When Ba2In3Ga5 (#115) is calculated with DFT-r2SCAN, the E_form is -0.50 eV per atom.
We ran DFT-r2SCAN on RbGeF3 (#38) and found that its crystal density is 3.78 g/cc, its formation energy with respect to competing phases is 148 meV/atom and its E_coh is 4.01 eV per atom.
We ran r2SCAN+rVV10, from the optical spectrum on NaHfSeS (#166) and found that its intraband plasma energy ħω_p is 4.09 eV.
We ran DFT-r2SCAN on KAgBi2S4 (#12) and found that its crystal density is 5.62 g/cc, its formation energy with respect to competing phases is 25 meV/atom and its E_coh is 3.10 eV per atom.